Computed values

compound, space group, system, functional, remark, result
amorphous In-Ga-O with In:Ga = 1:2, -, "O atom (bonded to 1 In and 3 Ga; to 1 In and 2 Ga without the defect; 2.47 Å from the defect) at interstitial H (charge -1; as H on metal; nearest metals In at 1.9 Å, In at 1.9 Å, Ga at 2.7 Å, Ga at 2.8 Å and Ga at 3.3 Å)", HSE06 on r²SCAN geometries, such values missed their lab check; a learned potential made the glass; usually not the lowest form at this charge, ¹⁷O quadrupole coupling C_Q (eQV_zz/h) 2.79 MHz
"RuAl (110) surface, no adsorbates", -, "etch step HCl(g) → Cl (on 2 Ru) + H (on 2 Ru) (HCl breaking its H-Cl bond), 1.00 nm^2 surface supercell", r²SCAN+rVV10, not checked against measurements; r2SCAN+rVV10's magnetism here may be an artefact, adsorption energy before reaction (negative if bound) -0.49 eV
Ge (Fd-3m) with P on 1.56% of the Ge sites (6.8×10²⁰ cm⁻³), -, "periodic array of neutral dopants, at the undoped r2SCAN lattice, no spin-orbit coupling, conduction band edge taken at L", TASK on r²SCAN geometries, not checked against measurements, "Fermi-surface band velocity as a fraction of the undoped band's, corrected for folding by the dopant superlattice 0.96; fraction of spectral weight remaining in the unfolded band at the Fermi surface (FS) 87 %; proportion of the band's wavefunction weight on P sites at E = E_F 7.0 %; contribution of the replaced host atom to the band at the Fermi surface before doping 1.6 %"
SiH2CH2CHCH2(ads) → CH2CHCH2(ads) + SiH2(ads) on CoSi2(111) with Si termination, -, -, harmonic transition-state theory on rev-vdW-DF2, this method missed its lab check on barriers, "decadic logarithm of the forward rate coefficient in s⁻¹ at 200 °C 9.5; decadic logarithm of the forward rate coefficient in s⁻¹ at 300 °C 10.3; decadic logarithm of the forward rate coefficient in s⁻¹ at 400 °C 10.8; log10 of the reverse rate constant in s⁻¹ at 300 °C, per site at unit coverages 9.4"
diamond cubic Si, Fd-3m, "vanadium on a lattice site, q = -1, S = 2/2, without phonon–carrier scattering, n_def = 1×10²⁰ cm⁻³", r²SCAN + T-matrix and Boltzmann transport, this method missed its lab check on dopants that give free carriers; leaves out scattering by the defect's spin or reorientation, relative decrease in lattice thermal conductivity κ_L at 300 K 48 %; excess thermal resistivity at 300 K 5.7 m K/kW
InGaZnO4, P2/m, "Os dopant on a Ga site, Ga and Zn arranged in rows, +2 charge state, total spin 1/2, symmetry close to Cs", DD-PBE0 on HSE06 geometries, -, integrated spin density summed over all Ga sites 0.00 electrons; integrated spin density summed over all In sites 0.01 electrons; integrated spin density summed over all O sites 0.31 electrons; integrated spin density summed over all Os sites 0.68 electrons; integrated spin density summed over all Zn sites 0.01 electrons
interstitial C atom at the Σ5 (210)[001] symmetric tilt boundary of L1₂ Al3Sc, -, 1 solute atom per 1.12 nm², r2SCAN, not checked against measurements, "segregation energy at the most stable site, relative to an interstitial site in bulk Al3Sc (negative = favourable) -0.41 eV"
"strontium-doped ZrO2 in the polar Pca2_1 phase, Sr on 3.12% of cation sites with compensating V_O on 1.56% of O sites", -, "(001) layer under equibiaxial strain of 0%, one Zr31SrO63 special quasi-random cell, domain-wall-free polarization reversal through the tetragonal phase", LDA, the same calculation in r2SCAN+rVV10 missed its lab check; real films switch at far lower fields, "ideal coercive field from the steepest point of the switching energy profile, forward 7.8 MV/cm; intrinsic E_c from the steepest slope of the path (backward) 4.3 MV/cm"
Si(OEt)4 adsorbed on bare NiAl(110), -, molecularly adsorbed at 1.08 per nm², rev-vdW-DF2, "the same calculation in r2SCAN+rVV10 missed its lab check; partly dissociated, with a bond stretched by over 18%", E_ads (negative for stable adsorption) -1.50 eV
bare MgO(100), -, "reaction Mg* + SnCl4(g) → [1 Sn in Mg's place, with 2 Cl adsorbed]* + MgCl2(g) at a top Mg atom (originally bonded to 5 O), 1.41 nm² cell", ωB97M-V//r²SCAN+rVV10, not checked against measurements, conversion reaction energy 0.04 eV
"Rh(PF3)3(a) → Rh(PF3)2(a) + PF3(a), RhAl(110), Al/Rh termination", -, -, rev-vdW-DF2, this method puts whole depositions too far uphill, ΔE_rxn (species adsorbed separately) -0.77 eV
CHNC(CH3)NC* + O* → CNC(CH3)NC* + OH* step on the (0001) surface of Ru, -, -, harmonic transition-state theory on r²SCAN+rVV10//rev-vdW-DF2, the same calculation in rev-vdW-DF2 missed its lab check on barriers, "log10 of the forward rate constant in site⁻¹ s⁻¹ at 200 °C and unit coverages -2.2; log10 of the forward rate constant in site⁻¹ s⁻¹ at 300 °C and unit coverages 0.5; log10 of the forward rate constant in site⁻¹ s⁻¹ at 400 °C and unit coverages 2.4; log10 of the reverse rate constant in s⁻¹ at 300 °C, per site at unit coverages 3.2"